Calculations on tetragonal SrAu2Al2 (P4/nmm) with MACE-MPA-0 (machine-learned potential) yield a second-order elastic constant C44 of 28.73 GPa, a Hill-averaged Poisson ratio of 0.326, a longitudinal sound velocity vl (polycrystalline) of 3.576 km/s, a S-wave velocity of the polycrystalline material of 1.819 km/s and an elastic Debye temperature θD of 217.2 K.
With PET-OMat-S (machine-learned potential), we obtain for tetragonal V2Pt3Zn (P4/mmm) a second-order elastic constant C44 of 101.2 GPa, a Hill-averaged Poisson ratio of 0.293, a longitudinal sound velocity vl (polycrystalline) of 4.825 km/s, a S-wave velocity of the polycrystalline material of 2.611 km/s and an elastic Debye temperature θD of 356.4 K.